Computed values

With PBEsol, we obtain for the dilute limit of Mo doping in TaNb8 (I4/mmm, no. 139) a heat of solution of Mo of -0.25 eV, a heat of solution of Mo at saturation of 0.18 eV and a change of volume by one atom of Mo of -2.6 Å³.
Calculations on a dilute Mo solute in Ti4N5 (I4/m) with r²SCAN yield a heat of solution of Mo of -1.33 eV, a heat of solution of Mo at saturation of 0.20 eV and a change of volume by one atom of Mo of 0.5 Å³.
With r²SCAN, we obtain for the dilute limit of Mo doping in ZrTi5C3 (C2/m, no. 12) a heat of solution of Mo of 0.09 eV, a heat of solution of Mo at saturation of 0.35 eV and a change of volume by one atom of Mo of -8.4 Å³.
Calculations on the dilute limit of Mo doping in Ti6GaC (R-3, no. 148) with r²SCAN yield a heat of solution of Mo of 0.39 eV, a heat of solution of Mo at saturation of 0.65 eV and a change of volume by one atom of Mo of -2.1 Å³.
With r²SCAN, we obtain for the dilute limit of Mo doping in Co6Si2B (P-62m, no. 189) a heat of solution of Mo of 0.47 eV, a heat of solution of Mo at saturation of 1.00 eV and a change of volume by one atom of Mo of 5.9 Å³.
With r²SCAN, we obtain for the dilute limit of Mo doping in V3SiC (Cmcm, no. 63) a heat of solution of Mo of 0.32 eV, a heat of solution of Mo at saturation of 0.56 eV and a change of volume by one atom of Mo of 2.7 Å³.
Calculations on a dilute Mo solute in Co13Ga3 (Amm2) with r²SCAN yield a heat of solution of Mo of 0.80 eV, a heat of solution of Mo at saturation of 0.92 eV and a change of volume by one atom of Mo of 3.2 Å³.
Calculations on the dilute limit of Mo doping in alpha-zirconium monosilicide with r²SCAN yield a heat of solution of Mo of 0.11 eV, a heat of solution of Mo at saturation of 1.11 eV, a change of volume by one atom of Mo of -8.2 Å³ and a binding energy of Mo with a vacancy of 0.36 eV.
With r²SCAN, we obtain for a dilute Mo solute in Hf2Zr2N3 (C2/m) a heat of solution of Mo of 1.78 eV, a heat of solution of Mo at saturation of 1.94 eV and a change of volume by one atom of Mo of -4.2 Å³.
With r²SCAN, we obtain for the dilute limit of Mo doping in D03 Ta3W a heat of solution of Mo of -0.49 eV, a heat of solution of Mo at saturation of -0.03 eV and a change of volume by one atom of Mo of -2.5 Å³.
With r²SCAN, we obtain for a dilute Mo solute in Ti2Si (I4/mcm) a heat of solution of Mo of 0.20 eV, a heat of solution of Mo at saturation of 0.44 eV and a change of volume by one atom of Mo of -2.6 Å³.
Calculations on the dilute limit of Mo doping in AlB2-type zirconium boride (P6/mmm, no. 191) with r²SCAN yield a heat of solution of Mo of -0.64 eV, a heat of solution of Mo at saturation of 0.70 eV and a change of volume by one atom of Mo of -5.4 Å³.